Calculated properties

HSE06 on r2SCAN geometries run on amorphous InGaZnO4 (cooled at 270 K/ps), O atom (bonded to 2 In, 1 Ga and 1 Zn; to 2 In and 1 Ga without the defect; 3.73 Å from the defect) at an O vacancy holding one H (charge +1; as H on metal; the missing O was bonded to 1 In and 2 Zn; nearest metals Zn at 1.8 Å, In at 2.2 Å, Zn at 2.3 Å, In at 2.8 Å and Ga at 3.1 Å) (remark: such values missed their lab check; a learned potential made the glass; includes a lasting rearrangement of the glass) finished: C_Q(¹⁷O) = 5.41 MHz